{"compound": "CsTbCdSe3", "space_group": "Cmcm", "method": "DFT (r2SCAN)", "crystallographic density Dx [g/cm³]": 5.52, "energy relative to competing phases [meV atom⁻¹]": -8, "lab value": "density = 5.682 g/cm³ (orthorhombic, 153 K, X-ray density)"}
{"compound": "Tl2SrSnS4", "space_group": "P21212", "method": "r2SCAN+rVV10", "formation enthalpy [eV atom⁻¹]": -1.0}
{"compound": "KGeCl3", "space_group": "P21/m", "system": "gap: G0W0, wavelength: 589, thickness: 500", "method": "an independent-particle absorption spectrum (r2SCAN, shifted to G0W0's gap)", "calculated absorption onset relative to the band gap [eV]": 0.02, "refractive index at 589 nm": 1.73, "birefringence at a wavelength of 589 nm": 0.082}
{"compound": "In₂PdCa", "space_group": "Cmcm, orthorhombic", "method": "DFT-PBE", "volume per atom [Å3/atom]": 23}
{"compound": "RbZnPO4", "space_group": "P21", "method": "DD-r2SCANH with spin-orbit coupling", "calculated E_gap [eV]": 8.1}
{"compound": "BaHI (barium hydride iodide)", "space_group": "P4/nmm, tetragonal", "method": "hybrid DFT (HSE06)", "calculated E_gap [eV]": 3.7}
{"compound": "PdNiK₂F₆", "space_group": "P4/mmm, tetragonal", "method": "r2SCAN+U", "volume per atom [Å3/atom]": 14}
{"compound": "orthorhombic lanthanum orthoborate", "method": "DFT-PBE", "crystallographic density Dx [g/cm³]": 5.03, "energy relative to competing phases [meV atom⁻¹]": 58, "cohesive energy of the solid [eV atom⁻¹]": 7.00, "lab value": "LaBO3 (high-temperature monoclinic, P21/m): density = 5.06 g/cm³ (directly measured density)"}